DFT results

## AgLiCs2Cl4 [P4mm, #99]
PBEsol results
electron effective mass: 0.38 mₑ

## TlGeF3 [P21/m], sheet, 1 layer
rev-vdW-DF2 results
electron effective mass: 0.93 mₑ

## Ag3Na3K2Se4 [Cm, #8]
PBE+D3 results
electron effective mass: 0.25 mₑ

## Ta2ScYO8 [P2, #3]
PBEsol results
remark: doubtful
electron effective mass: 1.75 mₑ

## α-GeSe [Pnma]
r2SCAN+rVV10 results
electron effective mass: 0.29 mₑ

## Zr2AsP3S12 [Pm, #6]
PBE results
electron effective mass: 0.85 mₑ

## Cd6S5Te [P1, #1]
BLYP+D3 results
electron effective mass: 0.10 mₑ

## CdCaC2O6 [R-3, #148]
PBEsol results
electron effective mass: 0.85 mₑ